Calculated properties

formula, space group, system, experiment, method, remark, calculated bandgap energy [eV]
Bi2 O6 Sr1, P-31m, "ε_[11-20] = +3%, uniaxial", unstrained Bi2 O6 Sr1 (P-31m): optical gap = 1.93 eV (diffuse reflectance), r2SCAN, doubtful: two programs disagree under PBEsol, 1.5
Zr3Ru3Si2Ge, P-62c, -, -, HSE06, -, 0.0